Computed values

formula	symmetry	functional	remark	E_f [eV/atom]	measured
cubic Li8Te3O	Pm-3m	RPBE	-	-1.04	-
tetragonal LiPdCoF6	P4_2nm	PBE+U	-	-2.21	-
InGaSbAs	R3m	DFT (r2SCAN)	-	-0.22	-
tetragonal BaGa2B2	I4/mmm	DFT (PBEsol)	doubtful: it includes the strain energy of another functional's geometry	0.25	-
rhombohedral Rb2Ni3SnF12	R-3m	PBE+U	-	-2.65	-
hexagonal TiO2	P6_422	MACE-MPA-0+D3(BJ) (machine-learned potential)	-	-3.08	TiO2 (phase not stated): formation enthalpy -944.7 kJ/mol (298 K)
orthorhombic Y2GaIn2As	Amm2	DFT (PBE)	-	-0.62	-
rhombohedral CuMnS2	R-3m	SevenNet-0 (machine-learned potential)	not the ground state	-0.32	-
rhombohedral ordered Ga0.6Al0.4P0.4As0.6	R3m	DFT (PBE)	-	-0.45	-
Mg4PbSiO8	F-43m	MACE-MPA-0 (machine-learned potential)	-	-2.44	-
trigonal ordered GaSe0.5S0.5	P-3m1	revPBE+D3(BJ)	-	-0.68	-
trigonal ordered ReMoS3.5Se0.5	P3m1	SevenNet-l3i5 (machine-learned potential)	doubtful: it includes the strain energy of another functional's geometry	-0.54	-
trigonal ordered In0.125Ga0.875Te0.375Se0.625	P3m1	DFT (LDA)	-	-0.44	-
monoclinic VSnS4	C2/m	rVV10	-	-0.64	-
monoclinic ordered W0.25Mo0.75STe	Pm	rev-vdW-DF2	-	-0.57	-
hexagonal Zr3Al3C5	P6_3/mmc	DFT (r2SCAN)	-	-0.74	-
tetragonal Au4VO4	I-42m	DFT (LDA)	-	-0.87	-
Hg2Sb2Te5	P-3m1	PBE+D3(BJ)	-	-0.11	-
trigonal H2NiO2	P-3m1	vdW-DF-C09	-	-0.97	formation enthalpy -529.7 kJ/mol (298 K)
tetragonal SrAl2TiO6	P4/mmm	DFT (PBE)	doubtful: it includes the strain energy of another functional's geometry	-2.54	-
CoBN2	P-6m2	PET-OMat-S (machine-learned potential)	doubtful: it includes the strain energy of another functional's geometry	0.13	-
orthorhombic SnHg2Se2Te	Immm	MACE-MPA-0 (machine-learned potential)	-	-0.18	-
trigonal AuNiSn2	P-31m	DFT (PBEsol)	-	-0.20	-
trigonal Sc3C2Cl	P-3m1	rSCAN	doubtful: it includes the strain energy of another functional's geometry	-1.24	-